Simulation summary

crystal; symmetry; system; theory; remark; result
Ti0.75Ta2.25AlC2; P63/mmc; random alloy; r2SCAN meta-GGA; -; formation energy per atom -0.73 eV atom⁻¹
monoclinic neodymium metaborate; C2/c, monoclinic; N atom occupying an O lattice site (N_O), site 8f at 0.11 0.11 0.71, in the growth that favours it most; r2SCAN with HSE06 band edges; -; midgap formation energy 1.52 eV
Sr3Si2As4; C2/c; (010) surface, ending in Sr over SrAs2, from the bulk band edges; HSE06 hybrid DFT; -; electron affinity χ 2.54 eV
monoclinic SiSeS; P21/c, monoclinic; F atom occupying a S lattice site (F_S), in the growth that favours it most; r2SCAN+rVV10 with HSE06 band edges; -; midgap formation energy 1.70 eV
L10 platinum manganese; -; Cu at infinite dilution; r2SCAN meta-GGA; it replaces Mn; "enthalpy of solution at saturation -0.27 eV; volume change -2.7 Å³ per solute atom; magnetic moment m of the solute 0.1 μ_B"
La3YO6; R-3; (10-11) surface, ending in half a plane of Y over O; r2SCAN meta-GGA; -; "occupied surface-state energy referenced to the valence band top 0.91 eV; unoccupied surface-state depth (E_c − E_ss) 2.00 eV; direction-averaged surface stress (tensile positive) -0.1 N/m"
Bi3InSn2Se8; C2/m; (20-1) surface, ending in half a plane of Bi over Sn, from the bulk band edges; HSE06 hybrid DFT; -; valence band maximum below the vacuum level 4.78 eV
orthorhombic K2PdS2(001) slab; Immm, orthorhombic; K termination above PdS2, from the bulk band edges; r2SCAN meta-GGA; -; valence band maximum below the vacuum level 2.44 eV